First-principles data

Within HSE06 on r2SCAN geometries, a Zn atom (bonded to 4 O; 2.51 Å from the defect) at interstitial H (charge +1; as a hydroxyl; nearest metals Zn at 2.2 Å, Zn at 2.5 Å, In at 2.6 Å, In at 2.8 Å and In at 2.8 Å) in amorphous In-Ga-Zn-O (In:Ga:Zn = 1:1:2) (remark: such values missed their lab check; a learned potential made the glass) is found to have a ⁶⁷Zn quadrupolar coupling constant C_Q of -30.1 MHz.
The reaction N-H* + Sn(NMe2)4 → N-Sn(NMe2)3* + HNMe2 (first ligand exchange) on β-Si3N4(0001) terminated with 6.0 NH2 and 6.0 NH groups per nm² (lateral cell area of 1.50 nm²) was studied in ωB97M-V//r2SCAN+rVV10 (remark: not checked against measurements; includes a rearrangement after desorption), where its energy of desorption of the gaseous product equals -0.33 eV.
Within r2SCAN + Boltzmann transport with a constant mean free path, Li2Sb [P-62c] (r²SCAN geometry) (remark: this method missed its lab check; a component's sign depends on the scattering that is assumed; may not be converged; so anisotropic that a polycrystal's value can lie far from the mean) is found to have a normal Hall coefficient at 295 K (low field along a, negative for n-type conduction) of 28.4 ×10⁻¹⁰ m³/C, a 295 K low-field ordinary Hall coefficient (B along c, electrons negative, holes positive) of -34.4 ×10⁻¹⁰ m³/C and an orientationally averaged weak-field ordinary Hall coefficient at 295 K of 7.49 ×10⁻¹⁰ m³/C.
Within DD-r2SCAN, the F_i-N_O associate in quartz (SiO2) [P3221] (lowest-energy structure taken separately for each charge) (remark: the supercell may bias an open shell's anisotropy; not checked against measurements) is found to have a gradient of formation energy against tensile biaxial strain, (001) plane, charge +1, p-type limit (E_F at VBM) of -32 meV/%, a minimum ∂E_form/∂ε over orientations, uniaxial tension along [100] with lateral relaxation, charge state +1, Fermi level at E_v of -23 meV/% and a formation energy change per unit tensile strain under [100] uniaxial stress, highest value over orientations, q = +1, E_F at the valence band maximum of -2 meV/%.
Within r2SCAN ΔSCF on r2SCAN+rVV10 geometries, a surface O atom (bonded to 2 Hf, and to Hf of the adsorbate; 0.7 Å below the adsorbate-free surface's top heavy atom) beside the adsorbed product of the step (O)2Hf(NEtMe)2* + H2O → (O)2Hf(NEtMe)(OH)* + HNEtMe (earlier: Hf(NEtMe)4 binds at O-H and loses NEtMe as HNEtMe, then the grafted group loses NEtMe as HNEtMe to another O-H) on HfO2(-111) (monoclinic, hydroxylated, 2.3 terminal OH nm⁻² + 2.3 bridging OH nm⁻²) (surface coverage 0.76 nm⁻²) (remark: its lab check passed, but had no case like this; the product may have lower forms) is found to have an O 1s BE (vs. E_vac of the adsorbate-free surface, one-point calibration to experiment) of 535.13 eV, a ΔE_B(O 1s) relative to the substrate line of -0.07 eV, an initial-state contribution to the substrate-referenced oxygen 1s binding-energy shift of -0.17 eV and a ΔBE_final(O 1s) vs. substrate peak of 0.10 eV.
Within HSE06 (partly with r2SCAN force constants) + T-matrix and Boltzmann transport, a N_O center in β-Ga2O3 [C2/m] (neutral defect with 1 unpaired electron on the three-coordinate oxygen site (two bonds to tetrahedral gallium), at 1×10²⁰ cm⁻³, orientationally averaged) (remark: the same calculation in r2SCAN missed its lab check; leaves out scattering by the defect's spin or reorientation) is found to have a lattice thermal conductivity (T = 300 K, boundary mean free path Λ_b = 20 nm) of 5.53 W/(m·K), a lattice thermal conductivity (T = 300 K, boundary mean free path Λ_b = 100 nm) of 8.88 W/(m·K) and a lattice thermal conductivity (T = 300 K, boundary mean free path Λ_b = 1000 nm) of 13.3 W/(m·K).
Within rev-vdW-DF2//r2SCAN+rVV10, the etch step (*NH)2(*O)SiF + H2O(g) → (*NH)(*O)SiF(OH) + *NH2 (H2O breaking the Si-N back bond) on amorphous Si2N2O with 1.7 NH2, 3.4 OH and 3.4 NH per nm² (at the Si that starts bonded to F at 1.59, O at 1.64, N at 1.69 and N at 1.71 Å, whose 1.71 Å bond breaks, 1.18 nm² cell) (remark: not checked against measurements; its edge-sharing tetrahedra may be unusually reactive; one patch of a glass that a learned potential made; one site of one small amorphous model; the surface is metastable, as it has a lower form) is found to have a ΔE (separated reactants → product) of -0.90 eV.
P substituting for Co at the coincidence interface of Si-terminated CoSi2(111) with β-Si3N4(0001) (minimum-energy site, areal solute density 1/0.49 nm⁻², commensurate 4:1 surface cells, θ = 0°, ε(Si3N4) = -1.2%, -1.2%) was studied in r²SCAN (remark: an idealized interface, with no sites tried inside the Si3N4), where its d_min(P-Si) at the P solute equals 2.42 Å, its d_min(P-N) at the P solute equals 3.28 Å, its Bader charge of the phosphorus solute equals -1.34 e and its atomic volume of the P solute (Voronoi) equals 15.0 Å³.